Formula	Symmetry	Case	Theory	Remark	Defect formation energy at the valence band maximum (q = +2) [eV]	Defect formation energy at the valence band maximum (q = +1) [eV]	Defect formation energy at the valence band maximum (q = 0) [eV]	Defect formation energy at the valence band maximum (q = -1) [eV]	Defect formation energy at the valence band maximum (q = -2) [eV]	Defect formation energy at the valence band maximum (q = -3) [eV]
Ba₄Ti₃O₁₀	Fmm2	V_Ti defect, Wyckoff 8c, x = 0, y = 0.14, z = 0.49, in the chemical potential limit that most favors the defect	r²SCAN with HSE06 band edges	further charges may be stable	2.57	3.59	4.43	6.18	7.08	8.19